Mo/Nb(110), single adatom at a close-packed step | RPBE (remark: the same calculation in r2SCAN+rVV10 missed its lab check on barriers; the adatom is metastable, as it's lower once it enters or rearranges the surface; the slab's magnetism may be an artefact) | hopping barrier on the upper terrace: 0.346 eV | hopping barrier along the step's foot: 0.376 eV | barrier for descending the step by a hop, from its upper edge: 1.527 eV | Ehrlich-Schwoebel barrier by a hop (descent saddle less terrace saddle): 0.977 eV | barrier for descending the step by exchange, from its upper edge: 0.254 eV | Ehrlich-Schwoebel barrier by exchange (descent saddle less terrace saddle): -0.297 eV
a-Ga2O3, O atom (of a hydroxyl; neighbours Ga at 1.96 Å (which has 5 O), Ga at 1.97 Å (6 O), Ga at 2.33 Å (5 O); H at 0.966 Å; 0.97 Å from the defect) at interstitial H (charge -1; as a hydroxyl; nearest metals Ga at 2.5 Å, Ga at 2.6 Å, Ga at 2.9 Å, Ga at 3.2 Å and Ga at 3.2 Å) | LAK ΔSCF on r2SCAN geometries (remark: a learned potential made the glass; it may ionize in a larger cell; metals trap two of the electrons; without the cell's charged background, about 0.2 eV higher per unit of positive charge) | core-level O 1s binding-energy shift (relative to its element's mean in the defect-free film): 1.16 eV
surface reaction SiH3I_ads → SiH2I_ads + H_ads on CoSi2(110), Co/Si termination | harmonic transition-state theory on RPBE//rev-vdW-DF2 (remark: it probably has a faster way to split) | log10 of the forward rate constant in s⁻¹ (200 °C): 12.3 | log10 of the forward rate constant in s⁻¹ (300 °C): 12.5 | log10 of the forward rate constant in s⁻¹ (400 °C): 12.6 | log10 of the backward rate constant in s⁻¹ (300 °C, per site at unit coverages): 10.9 | log10 of the reaction probability per collision from the gas (300 °C): -0.1
hydroxylated α-Al2O3(0001) surface with 15.3 bridging OH groups per nm², Al atom (in AlHO; bonded to O, and to 3 O of the surface) of the adsorbed product of the step (O)2AlCl* + H2O → (O)2Al(OH)* + HCl (earlier: AlCl3 monomer binds at O-H and loses Cl as HCl, then the grafted group loses Cl as HCl to another O-H), surface coverage 0.73 nm⁻² | HSE06 ΔSCF on r2SCAN+rVV10 geometries (remark: not checked against measurements; the product may have lower forms) | core-level Al 2p3/2 binding-energy shift (relative to Al bonded to 3 Cl in gaseous AlCl3): -5.22 eV
OSG (SiCOH) with a Si-CH2-Si to Si-O-Si ratio of 1:3 (Si32C16O48H32 cell), reaction Si-C + HBr → Si-Br + H-C of one molecule with one Si-C bond, for one representative 1.84 Å Si–C bond, attacked Si coordinated by 3 O and 1 C, leaving C by 2 H and 2 Si, at 110°, 110° and 110° to the breaking bond | r2SCAN+rVV10 (remark: barely checked against measurements; the glass is a bond-switching model; probably about 0.2 eV too low, to judge by coupled cluster on molecules) | transition-state energy (relative to the free gas and the empty glass): 1.72 eV | activation barrier (from the molecule's lowest state beside the bond): 2.23 eV
Ir3 Ta1(100) slab (Pm-3m), L12 structure, 15.6 Å slab, relaxed in the 1×1 cell, cut between atomic planes 1.95 Å apart, with Ir and Ta outermost on one side and Ir on the other, on the side cut with Ir and Ta outermost, for the Ta atom 0.01 Å below the outermost atom | DFT (r2SCAN) | outward displacement from the bulk site: -0.07 Å | lateral displacement from the bulk site: 0.00 Å | Bader charge: 1.53 e | shortest Ta-Ir distance: 2.696 Å
wurtzite AlN (P63mc), Hf on Al's site next to interstitial H, in its lowest form at each charge | DD-r2SCAN (remark: not checked against measurements) | lowest principal value of the elastic dipole (positive if it expands the crystal) (charge -1, Fermi level at the valence band top): 14.1 eV | middle principal value of the elastic dipole (positive if it expands the crystal) (charge -1, Fermi level at the valence band top): 19.7 eV | highest principal value of the elastic dipole (positive if it expands the crystal) (charge -1, Fermi level at the valence band top): 21.5 eV
a shorted capacitor of wurtzite Al0.67Sc0.33N (0001) on Pt(111) and under W-ended WN(0001), 8 cation planes thick, ordered alloy with zigzag chains of the rarer cation, fcc Pt and NiAs-type WN strained to fit the film, abrupt single-domain model, polarized toward the top interface, at the interface that the polarization points away from | r2SCAN+rVV10 (remark: not checked against measurements) | areal density of contacts from the film's Al to the electrode's Pt: 21.7 per nm² | shortest length of contacts from the film's Al to the electrode's Pt: 3.01 Å | mean length of contacts from the film's Al to the electrode's Pt: 3.04 Å
slab model of the orthorhombic Pca21 Hf0.5Zr0.5O2 (011) surface (free-standing, 8 cation layers), polarization along c, alternating Hf/Zr cation planes, biaxially strained by -1.5%, bare surfaces | r2SCAN on r2SCAN+rVV10 geometries (remark: not checked against measurements) | energy of the equally strained crystal that it was cut from relative to the bulk monoclinic (P21/c) phase without strain: 78.8 meV per cation
Al1 Os1 (Pm-3m), vacancy-mediated Co diffusion, occupying the Os lattice site, associated with a missing Os atom | DFT (r2SCAN) (remark: this method missed its lab check; an upper bound) | activation energy of diffusion at a fixed vacancy concentration: 2.72 eV
zirconia (Pca21), polar o-phase (b < c < a setting), uniaxial tensile stress along [010], lateral stresses relaxed | HSE06 on r2SCAN geometries (remark: the same calculation in r2SCAN missed its lab check) | ideal tensile strength (estimated at r2SCAN's peak strain): 37.2 GPa
SiH2(NEt2)2 adsorbed on chlorinated rutile TiO2(110), with 2.6 terminal Cl and 2.6 bridging Cl per nm², not dissociated, surface concentration 0.44E14 cm-2 | r2SCAN+rVV10 (remark: the gap nearly closes, so it's sensitive to the cell and method; at best metastable, as a reacted form is lower in r2SCAN+rVV10) | net Bader charge on the adsorbate: 0.22 e | vacuum level shift on adsorption: -0.62 eV
ZnTe (F-43m), Sn on Zn's site, in its lowest form at each charge | DFT (r2SCAN) (remark: not checked against measurements) | isotropic principal value of the elastic dipole (positive if it expands the crystal) (charge +2, Fermi level at the valence band top): 8.2 eV
amorphous oxide of Ga and Zn in the atomic ratio 1:1, O atom (neighbours Ga at 1.93 Å (which has 5 O), Zn at 2.00 Å (5 O), Zn at 2.01 Å (4 O), Zn at 2.06 Å (4 O)), non-defective cell, melt-quench realization 2, spectrum broadened by 1 eV, photon energies calibrated using the experimental ZnO peak | r2SCAN with a full core hole (remark: not checked against measurements; a learned potential made the glass) | peak cross-section of the O K-edge absorption (1st of 3 peaks): 0.97 Mb | peak cross-section of the O K-edge absorption (2nd of 3 peaks): 1.05 Mb | peak cross-section of the O K-edge absorption (3rd of 3 peaks): 0.51 Mb
polar orthorhombic (Pca21) ZrO2 with Lu on 6.25% of the cation sites and compensating vacancies on 1.56% of the O sites, (111) film at -2% biaxial strain, one quasi-random Zr30Lu2O63 cell, uniform polarization reversal through the tetragonal structure | r2SCAN+rVV10 (remark: not checked against measurements) | energy of the reversed state relative to the start, with the dopants left in place: 8.5 meV per formula unit | spontaneous polarization (half the charge switched along c): 51.7 μC/cm² | spontaneous polarization (normal to the film): 30.8 μC/cm²
gadolinium-doped Hf0.75Zr0.25O2, monoclinic P21/c polymorph, 12.5% cation-site substitution, 3.12% of O sites vacant as compensation, fully relaxed, single Hf21Zr7Gd4O62 SQS | DFT (r2SCAN) | mean static permittivity (at fixed strain): 18.3 | lowest principal static permittivity (at fixed strain): 15.8 | middle principal static permittivity (at fixed strain): 18.8 | highest principal static permittivity (at fixed strain): 20.3
ferroelectric Pca2_1 HfO2(001) film sandwiched between Hf-terminated HfN(111) electrodes under short-circuit conditions, 8 cation planes thick, rock-salt HfN strained to fit the film, abrupt single-domain model, polarization counted from cubic fluorite, at the interface that the polarization points toward | r2SCAN+rVV10 (remark: not checked against measurements; the electrode is strained by up to 5.8%) | areal density of contacts from the film's O to the electrode's Hf: 12.7 per nm² | shortest length of contacts from the film's O to the electrode's Hf: 2.14 Å | mean length of contacts from the film's O to the electrode's Hf: 2.27 Å | areal density of contacts from the film's Hf to the electrode's Hf: 30.6 per nm² | shortest length of contacts from the film's Hf to the electrode's Hf: 2.94 Å | mean length of contacts from the film's Hf to the electrode's Hf: 3.44 Å
the reaction Rh(EtCp)(CO)2* → Rh(EtCp)(CO)* + CO* on Rh(111) precovered with 10.2 H per nm², 1.57 nm² cell | harmonic transition-state theory on rev-vdW-DF2 (remark: this method missed its lab check on clean surfaces' barriers; may be too fast, as any rise to the separated fragments isn't counted) | log10 of the forward rate constant in s⁻¹ (200 °C): 12.9 | log10 of the forward rate constant in s⁻¹ (300 °C): 12.9 | log10 of the forward rate constant in s⁻¹ (400 °C): 12.9 | log10 of the reaction probability per collision from the gas (300 °C, if the layer doesn't block it): 0.0
the reaction SiH2Cl2* → SiHCl2* + H* on Si-terminated TaSi2(10-12) precovered with 11.8 Si per nm², 1.53 nm² cell | harmonic transition-state theory on r2SCAN+rVV10//rev-vdW-DF2 (remark: the same calculation in rev-vdW-DF2 missed its lab check on clean surfaces' barriers) | log10 of the forward rate constant in s⁻¹ (200 °C): 4.6 | log10 of the forward rate constant in s⁻¹ (300 °C): 5.9 | log10 of the forward rate constant in s⁻¹ (400 °C): 6.9 | log10 of the backward rate constant in s⁻¹ (300 °C, per site at unit coverages): -4.0 | log10 of the reaction probability per collision from the gas (300 °C): -6.0
Ta(CH3OH)(CH3O)2N* dissociation into Ta(CH3O)2N* + CH3OH* on the nitrogen-terminated (10-11) surface of ε-TaN | rev-vdW-DF2 (remark: this method puts whole depositions too far uphill) | reaction energy (each species adsorbed separately): -0.59 eV
gaseous W(CO)4(py), name: tetracarbonyl(pyridine)tungsten | binary-encounter-Bethe (BEB) theory on G0W0 levels//ωB97X-D3(BJ) (remark: not checked against measurements) | total electron-impact ionization cross section at 8 eV: 0.557 Å² | total electron-impact ionization cross section at 10 eV: 1.97 Å² | total electron-impact ionization cross section at 12 eV: 3.33 Å² | total electron-impact ionization cross section at 15 eV: 5.96 Å² | total electron-impact ionization cross section at 20 eV: 12.3 Å² | total electron-impact ionization cross section at 30 eV: 21.9 Å²
zinc blende ZnS, at its own relaxed lattice constants | DFT (r2SCAN) | lattice constant a: 5.390 Å
hydroxylated hexagonal La2O3(0001), with 10.0 OH per nm², N atom (in C8H24N4Ta; bonded to 2 C and Ta; accepting an H bond from O; one of 4 alike) of the adsorbed product of the step O-H* + Ta(NMe2)5 → O-Ta(NMe2)4* + HNMe2, coverage 0.83 per nm² | r2SCAN ΔSCF on r2SCAN+rVV10 geometries (remark: not checked against measurements; one of several forms of this termination; the surface is metastable, as it has a lower form; the product may have lower forms) | initial-state part of the N 1s shift (relative to N bonded to 2 C and Ta in gaseous Ta(NMe2)5, a mean over 5 such atoms): -0.81 eV
4H-SiC (P63mc), Ge on Si's site next to O on C's site, 4H polytype, charge +1, spin 1/2, on the hexagonal site of C and the quasi-cubic site of Si, about Cs symmetry, nucleus: C with 4 Si at 1.87 to 1.89 Å, 4.64 Å from the atom with the most spin | r2SCAN on HSE06 geometries (remark: in a test radical the isotropic part was over 25% off the all-electron value) | isotropic ¹³C hyperfine coupling a: 19.0 MHz | axial ¹³C hyperfine coupling b (A∥ = a + 2b): 1.75 MHz